Calculated properties

Q: What does hybrid DFT (HSE06) give for the (11-20) surface of Ho7PtI12 (R-3) (ending in I over I, from the bulk band edges) (remark: 4f levels left out)?
A: The electron affinity χ is 3.33 eV.

Task: estimate the hybrid DFT (HSE06) result for the Hg₂CdS₃ (1 1 0) surface (Cmc2₁, no. 36) (outermost layer Hg₂S₂, subsurface HgCdS₂, from the bulk band edges).
Answer: electron affinity χ 4.60 eV

Task: estimate the hybrid DFT (HSE06) result for the ordered MgTe₀.₇₅Se₀.₂₅ (1 0 0) surface (P4̄m2, no. 115) (outermost layer Mg₂TeSe, subsurface Mg₂Te₂, from the bulk band edges).
Answer: electron affinity χ 3.18 eV

Q: What does r2SCAN+rVV10 give for the tetragonal silver indium diselenide (1 1 0) surface (outermost layer AgInSe₂, subsurface AgInSe₂, from the bulk band edges)?
A: The electron affinity χ is 5.24 eV.

Q: What does hybrid DFT (HSE06) give for the (1 0 1) surface of chiolite (Na₅Al₃F₁₄) (outermost layer F, subsurface F, F, Na, NaAl, Na, F, F, F, F, F and F, from the bulk band edges)?
A: The electron affinity χ is 1.33 eV.

Q: What does hybrid DFT (HSE06) give for the (10-10) surface of BaBPO5 (P3221) (ending in half a plane of O over half a plane of O and BaP, from the bulk band edges)?
A: The electron affinity χ is 0.49 eV.

Task: estimate the r2SCAN+rVV10 result for the Cs₂ReO₃Cl₃ (1 0 1) surface (Pnma, no. 62) (outermost layer 2 Cl, subsurface CsCl, from the bulk band edges).
Answer: electron affinity χ 4.25 eV

Task: estimate the DFT (r2SCAN) result for the Sn₃GeO₅ (1 0 1) surface (P2₁, no. 4) (outermost layer Sn, subsurface Sn and 2 O, from the bulk band edges).
Answer: electron affinity χ 3.15 eV

Task: estimate the hybrid DFT (HSE06) result for the CrTi₂O₅ (0 1 0) surface (P1̄, no. 2) (outermost layer O, subsurface O and 2 Ti, from the bulk band edges).
Answer: electron affinity χ 3.57 eV

Q: What does DFT (r2SCAN) give for the Ca₄Al₂Si₂O₁₁ (2 0 1̄) surface (C2, no. 5) (outermost layer half a layer of Ca, subsurface O, from the bulk band edges)?
A: The electron affinity χ is 0.04 eV.

Task: estimate the DFT (r2SCAN) result for the sulvanite-type copper tantalum sulfide (1 1 0) surface (P4̄3m, no. 215) (outermost layer half a layer of Cu₂S₂, subsurface CuTaS₂, from the bulk band edges).
Answer: electron affinity χ 2.86 eV

Q: What does hybrid DFT (HSE06) give for the (111) surface of Ba2CePtO6 (Fm-3m) (ending in half a plane of Pt over BaO3, from the bulk band edges)?
A: The electron affinity χ is 2.19 eV.

Q: What does DFT (r2SCAN) give for the YAl₃C₃ (101̄0) surface (P6₃/mmc, no. 194) (outermost layer Al₂C (out of Al₃C₃), subsurface AlC₂ (out of Al₃C₃) and 2 Y, from the bulk band edges)?
A: The electron affinity χ is 3.51 eV.

Q: What does hybrid DFT (HSE06) give for the (001) surface of CoSF (P2/m) (ending in S over Co, from the bulk band edges)?
A: The electron affinity χ is 3.70 eV.

Q: What does hybrid DFT (HSE06) give for the Na₂Mn(NH₂)₄ (1 0 1̄) surface (P2₁/c, no. 14) (outermost layer H, subsurface H (out of NaNH), NH₂ (out of NaN₃H₃), H, NaN₂H (out of NaN₃H₃), NaN (out of NaNH) and Mn, from the bulk band edges)?
A: The electron affinity χ is 1.54 eV.

Q: What does hybrid DFT (HSE06) give for the (1 1 0) surface of santarosaite (copper(II) metaborate) (outermost layer O, subsurface CuBO, from the bulk band edges)?
A: The electron affinity χ is 5.02 eV.